First-principles data

| formula | system | method | remark | bond dissociation energy at 0 K [eV] |
|---|---|---|---|---|
| the gas-phase dissociation SiHMeCl2 → SiHCl2 + CH3 | - | r2SCAN-D4//ωB97X-D3(BJ) | not checked against measurements | 3.63 |
| gas-phase dissociation BHMeCl → BMeCl + H | - | ωB97M-V//ωB97X-D3(BJ) | not checked against measurements | 4.48 |
| gas-phase dissociation Si(NH2)(OMe) → Si(OMe) + NH2 | - | PBE0-D3(BJ)//ωB97X-D3(BJ) | not checked against measurements | 4.32 |
| the gas-phase dissociation ZrPhCl3 → ZrPhCl2 + Cl | - | ωB97M-V//ωB97X-D3(BJ) | not checked against measurements | 5.07 |
| the gas-phase dissociation TaCl2(OEt) → TaCl2 + OEt | - | CCSD(T)//ωB97X-D3(BJ) | not checked against measurements; a ground state's spin is unsure; a structure keeps a stray imaginary mode | 5.21 |
| the gas-phase dissociation MoCl(NCMe)2 → MoCl(NCMe) + MeCN | NCMe: acetonitrile | B2GP-PLYP-D3(BJ)//ωB97X-D3(BJ) | not checked against measurements; a ground state's spin is unsure | 0.35 |
| dissociation of AlHI into AlH and I in the gas phase | - | r2SCAN-D4//ωB97X-D3(BJ) | not checked against measurements | 2.56 |
| gas-phase dissociation SbH2Ph → SbHPh + H | - | CCSD(T)//ωB97X-D3(BJ) | not checked against measurements | 2.71 |
| dissociation of gaseous CuF(OH) into CuF and OH | - | ωB97M-V//ωB97X-D3(BJ) | not checked against measurements; the double hybrid and the other functionals disagree | 2.80 |
| gas-phase dissociation MoCp2H → MoCp2 + H | - | ωB97M-V//ωB97X-D3(BJ) | not checked against measurements | 2.61 |
| the gas-phase dissociation C3H8 → iPr + H | parent molecule: propane | CCSD(T)//ωB97X-D3(BJ) | not checked against measurements | 4.16 |
| dissociation of TiOBr2 into TiBr2 and O in the gas phase | - | B2GP-PLYP-D3(BJ)//ωB97X-D3(BJ) | not checked against measurements | 6.84 |
| gas-phase dissociation RuCpEt(CO) → RuEt(CO) + Cp | - | B2GP-PLYP-D3(BJ)//ωB97X-D3(BJ) | not checked against measurements | 4.42 |
| gas-phase dissociation GaH2(NHMe) → GaH2 + NHMe | - | r2SCAN-D4//ωB97X-D3(BJ) | not checked against measurements | 3.48 |
| gas-phase dissociation YH(vinyl)2 → YH(vinyl) + C2H3 | - | PBE0-D3(BJ)//ωB97X-D3(BJ) | not checked against measurements | 3.40 |
| the gas-phase dissociation ZnMeBr → ZnBr + CH3 | - | B2GP-PLYP-D3(BJ)//ωB97X-D3(BJ) | not checked against measurements | 3.06 |
| dissociation of gaseous W(CO)(N2) into W(CO) and N2 | - | ωB97M-V//ωB97X-D3(BJ) | not checked against measurements; a ground state's spin is unsure | 0.72 |
| the gas-phase dissociation SeO2Cl2 → SeOCl2 + O | - | PBE0-D3(BJ)//ωB97X-D3(BJ) | not checked against measurements | 2.16 |
| dissociation of gaseous Ru(C6H6)2 into Ru(C6H6) and C6H6 | - | PBE0-D3(BJ)//ωB97X-D3(BJ) | not checked against measurements | 1.90 |
| dissociation of TaClBr3 into TaClBr2 and Br in the gas phase | - | ωB97M-V//ωB97X-D3(BJ) | not checked against measurements; a ground state's spin is unsure | 3.70 |
| dissociation of gaseous MoO2Cl(NH2) into MoO2Cl and NH2 | - | r2SCAN-D4//ωB97X-D3(BJ) | not checked against measurements | 3.92 |
| gas-phase dissociation SiEtF2 → SiF2 + C2H5 | - | PBE0-D3(BJ)//ωB97X-D3(BJ) | not checked against measurements | 1.74 |
| gas-phase dissociation TeH(SMe) → Te(SMe) + H | - | r2SCAN-D4//ωB97X-D3(BJ) | not checked against measurements | 2.43 |
| gas-phase dissociation RhCp(py) → RhCp + pyridine | py: pyridine | r2SCAN-D4//ωB97X-D3(BJ) | not checked against measurements | 2.29 |